Calculated properties

At the optB88-vdW//r²SCAN+rVV10 level, the reaction O-H* + HfI4 → O-HfI3* + HI at a full inhibitor layer of aniline (bound by aniline + OH* → C6H6N* + H2O; 4.2 per nm²) on amorphous HfO2 with 6.7 OH per nm² (1.19 nm² cell) (remark: not checked against measurements; a higher saddle may lie on the way; one patch of a glass that a learned potential made) shows an ETS relative to the separated reactants of 2.10 eV, an energy barrier with respect to the adsorbed state of 2.83 eV and a ΔETS = ETS(with inhibitor) − ETS(without inhibitor), best site on each surface of 4.07 eV.

At the HSE06 on r²SCAN geometries level, an O atom (bonded to 2 Ga and 1 Zn at 1.83 to 2.00 Å) in amorphous In-Ga-Zn oxide (In:Ga:Zn = 1:3:2) (defect-free, quenched sample 1) (remark: such values missed their lab check; a learned potential made the glass) shows a ¹⁷O quadrupolar coupling constant C_Q of -6.49 MHz.

According to rev-vdW-DF2, MoO(OH)Br2 adsorbed on the Mo/N-terminated (001) surface of β-Mo2N (remark: this method missed its lab check) has a formation energy ΔEf with respect to solid molybdenum and gaseous HBr, H2O and H2 of -5.83 eV.

At the PBEsol ΔSCF on r²SCAN geometries level, an O atom (bonded to 2 Si at 1.62 to 1.71 Å with an angle of 96°; 2.5 Å from the defect's centre; 3.8 Å into the amorphous SiO2 from the electrode's outer plane) at interstitial H (2.0 Å into the amorphous SiO2 from the electrode's outer plane) in a stack of TiN(001)/a-SiO2/TiN(001) stack with 1.7 extra O atoms per nm² (remark: atoms' shifts narrowly missed their lab check; one small model of the interface) shows an O 1s CLS vs. the same atom with the defect absent of -1.12 eV, an initial-state term of ΔEB(O 1s) relative to the same atom in the defect-free model of -1.13 eV and a ΔEB^final(O 1s), screening term only, vs. the same atom without the defect of 0.01 eV.

According to BEEF-vdW on rev-vdW-DF2 geometries, an ordered monolayer of the thiol C12H26S (R-SH → RS* + ½ H2, R = dodecyl) on bare Cu(111) (3.64 molecules per nm², 1 per cell) (remark: this kind of calculation missed its lab check; without the metal adatoms that real thiolates bind; such changes were mostly too negative) has a work function change upon coating of -0.87 eV.

According to HSE06 on r²SCAN geometries, a Ga atom (bonded to 4 O; 3.79 Å from the defect) at an O vacancy holding one H (charge -1; as H on metal; the missing O was bonded to 3 In and 1 Zn; nearest metals Zn at 1.5 Å, Zn at 1.7 Å, Zn at 1.8 Å, Zn at 2.4 Å and Zn at 3.2 Å) in amorphous InGaZnO4 (remark: such values missed their lab check; a learned potential made the glass; metals trap two of the electrons, and in HSE06 such forms are almost never as stable as charge +1; includes a lasting rearrangement of the glass) has a nuclear quadrupole coupling constant C_Q of ⁷¹Ga of 11.2 MHz.

At the LDA level, wurtzite AlN with 16.7% Mg and 8.33% Ta on the cation sublattice ((0001) film, in-plane biaxial strain +3%, a single quasi-random Al36Mg8Ta4N48 configuration) (remark: the same calculation in r2SCAN+rVV10 missed its lab check) shows an electromechanical coupling coefficient k_t² of 33.0 %.

At the rev-vdW-DF2 level, the band of the Si-H stretch of SiH bonded to three Si (one mode per cell) at the reacting site after the step SiH2Cl2(g) → SiHCl2* + H* (at the two atoms of one dimer (bare Si and bare Si)) on silicon (001) (clean, 2x1 reconstruction) (cell area 2.4 nm²) (remark: the product may have lower forms) shows a vibrational frequency in the harmonic approximation of 2084 1/cm.

According to HSE06-D3(BJ)//r²SCAN+rVV10, HfI4 adsorbed on methylated amorphous SiO2 with 2.8 Si-CH3/nm² and 1.4 OH/nm² (model of SiOCH) (1.45 nm² supercell) (remark: not checked against measurements; one patch of a glass that a learned potential made; the slab may have a lower form) has a molecular adsorption energy (negative if bound) of -1.27 eV.

According to r2SCAN, F on O's site in amorphous Ga-Zn oxide (Ga:Zn = 1:5) (charge +1, as a fluoride ion, with F bonded to Ga at 1.86 Å, Zn at 2.14 Å, Zn at 2.39 Å) (remark: a learned potential made the glass) has a highest local vibrational mode frequency of the defect (harmonic, frozen host) of 447 1/cm and a net Bader charge of that fluorine atom of -0.79 e.

At the TASK on r²SCAN geometries level, cubic SiC (3C, F-43m) with 3.7% of the carbon atoms replaced by phosphorus (1.8×10²¹ cm⁻³) (periodically repeated neutral dopants, lattice constants fixed at the undoped r2SCAN values, no SOC) (remark: the same calculation in HSE06 missed its lab check) shows a calculated change in Eg on adding as many electrons to the undoped host in jellium of -0.053 eV, an electron optical mass in the jellium-doped pure host at equal carrier density of 0.354 mₑ and a bare free-carrier plasmon energy of the impurity-free host with the same number of added electrons in jellium of 2.64 eV.

According to HSE06 on r²SCAN geometries, an O atom (bonded to 3 In and 2 Zn; to 3 In and 1 Zn without the defect; 2.85 Å from the defect) at an O vacancy holding one H (charge -1; as H on metal; the missing O was bonded to 3 In and 1 Zn; nearest metals Zn at 1.7 Å, In at 2.1 Å, In at 2.4 Å, In at 2.5 Å and In at 3.5 Å) in amorphous mixed oxide of indium, gallium and zinc in the atomic proportions 3:1:2 (remark: such values missed their lab check; a learned potential made the glass; it may ionize in a larger cell; metals trap two of the electrons, and in HSE06 such forms are almost never as stable as charge +1) has a ¹⁷O quadrupolar coupling constant C_Q of -1.58 MHz.